Formula, Symmetry, Case, Functional, Result
ordered Ge₀.₅Si₀.₅O₂, "P2₁, no. 4", at 4 GPa, DFT (r2SCAN), longest distance from Si to its first shell of neighbours 1.624 Å; change in volume -12.14 %
C54 TiSi₂, -, -, DFT (PBE), longest distance from Si to its first shell of neighbours 2.800 Å
GeSi₂O₆, "C222, no. 21", -, DFT (r2SCAN), longest distance from Si to its first shell of neighbours 1.612 Å
orthorhombic PtSi, Pnma, -2.4% biaxial strain in the (001) plane, DFT (PBE), longest distance from Si to its first shell of neighbours 2.816 Å; strain normal to the (001) plane 2.396 %